diiron phosphide (Fe2P) (#62), (100)-oriented surface, thickness t = 11.0 Å / rMS-RPBEl / density of states within about 0.2 eV of the Fermi energy: 0.618 states/eV per atom / spin polarization near the Fermi level: -19.20 % / largest single-site spin moment (m_max): 2.597 μB
CoPt5(10-10) slab (#189), thickness t = 16.4 Å / DFT-HSE06 / density of states within about 0.2 eV of the Fermi energy: 0.481 states/eV per atom / spin polarization near the Fermi level: -50.02 % / largest single-site spin moment (m_max): 2.572 μB
CaZnIn(10-10) slab (#189), thickness t = 12.6 Å / DFT-r2SCAN / density of states within about 0.2 eV of the Fermi energy: 0.493 states/eV per atom
Y3ScIn4(110) slab (#123), thickness t = 12.9 Å / rMS-RPBEl / density of states within about 0.2 eV of the Fermi energy: 0.752 states/eV per atom
MoPAs (#12) / DFT-r2SCAN / density of states within about 0.2 eV of the Fermi energy: 0.230 states/eV per atom
PdIn2(111) slab (#225), thickness t = 14.7 Å / r2SCAN+D3(BJ) / density of states within about 0.2 eV of the Fermi energy: 0.361 states/eV per atom
ScPd7Ge2, (100) surface slab, ~8 Å thick, indexed on the ordered crystal's axes, outermost Pd replaced by Ni / BEEF-vdW (remark: doubtful: the cells may differ in a second way, such as a distortion that only some of them made, so their differences needn't come from the stated change) / density of states within about 0.2 eV of the Fermi energy: 0.546 states/eV per atom
Zr2Zn2GaAl, (11-20) surface slab, thickness ~8 Å, In replacing the outermost Al atoms / DFT-r2SCAN / density of states within about 0.2 eV of the Fermi energy: 0.553 states/eV per atom
Mg2ScCu(100) slab (#139), thickness t = 4.5 Å / DFT-PBEsol / density of states within about 0.2 eV of the Fermi energy: 0.830 states/eV per atom
NbWGe4(100) slab (#12), thickness t = 12.5 Å / DFT-PBEsol / density of states within about 0.2 eV of the Fermi energy: 0.593 states/eV per atom
Sc2CuS, (110) surface slab, ~10 Å thick, indexed on the ordered crystal's axes, outermost Sc replaced by Al / DFT-r2SCAN / density of states within about 0.2 eV of the Fermi energy: 0.571 states/eV per atom
V11Fe (Immm), (001) surface, 18.6 Å film / DFT-PBEsol / density of states within about 0.2 eV of the Fermi energy: 1.321 states/eV per atom
RhPtGe(110) slab (#216), thickness t = 6.1 Å / DFT-HSE06 / density of states within about 0.2 eV of the Fermi energy: 0.522 states/eV per atom
Sc6GeTe5(010) slab (#12), thickness t = 6.1 Å / HSEsol / density of states within about 0.2 eV of the Fermi energy: 0.400 states/eV per atom
Ti2RuSi2, (100) surface slab, thickness: approx. 9 Å, indexing: ordered cell / DFT-r2SCAN / density of states within about 0.2 eV of the Fermi energy: 0.642 states/eV per atom
TiRhPtAu(100) slab (#119), thickness t = 5.9 Å / DFT-PBEsol / density of states within about 0.2 eV of the Fermi energy: 0.930 states/eV per atom
CaY2Au3 (P4/mmm) / HSE12s+SOC / density of states within about 0.2 eV of the Fermi energy: 0.488 states/eV per atom
Ti4SiBi2, (101) surface slab, ~9 Å thick, indexed on the ordered crystal's axes, outermost Ti replaced by Hf / DFT-r2SCAN / density of states within about 0.2 eV of the Fermi energy: 1.030 states/eV per atom
NbGeAs(100) slab (#129), thickness t = 10.7 Å / DFT-HSE06 / density of states within about 0.2 eV of the Fermi energy: 0.361 states/eV per atom
Ta6Cr5Mn(001) slab (#71), thickness t = 19.4 Å / DFT-r2SCAN / density of states within about 0.2 eV of the Fermi energy: 0.956 states/eV per atom
Hf4PdCu(110) slab (#123), thickness t = 11.2 Å / DFT-PBEsol / density of states within about 0.2 eV of the Fermi energy: 0.773 states/eV per atom
Sc2NiAl (P4/mmm) / DFT (LDA) / density of states within about 0.2 eV of the Fermi energy: 0.625 states/eV per atom / mean Fermi speed: 3.483 10⁵ m/s
PdAgSn2, (11-20) film, about 10 Å thick, with Sb for the outermost Sn / DFT-PBEsol / density of states within about 0.2 eV of the Fermi energy: 0.382 states/eV per atom
Pd5Ge(110) slab (#12), thickness t = 4.4 Å / DFT-r2SCAN / density of states within about 0.2 eV of the Fermi energy: 0.745 states/eV per atom